First-principles data

## alpha-quartz silica (P3_221), sulfur–oxygen defect pair (S_O–O_i), q = +1, S = 1/2, approximately C1 symmetry
PBEsol on HSE06 geometries results
sum of O atomic spin populations: 0.37 electrons
sum of S atomic spin populations: 0.62 electrons
sum of Si atomic spin populations: 0.01 electrons